Simulation summary

[PBE0-D3(BJ)//ωB97X-D3(BJ)] the gas-phase dissociative ionization e⁻ + V(O)Me → VMe⁺ + O + 2 e⁻ (remark: not checked against measurements; a structure keeps a stray imaginary mode): thermochemical threshold energy at 0 K = 12.97 eV
[PBE0-D3(BJ)//ωB97X-D3(BJ)] the gas-phase ion-pair formation e⁻ + Au(PMe3) → Au⁻ + PMe3⁺ + e⁻ (remark: not checked against measurements): thermochemical threshold energy at 0 K = 6.97 eV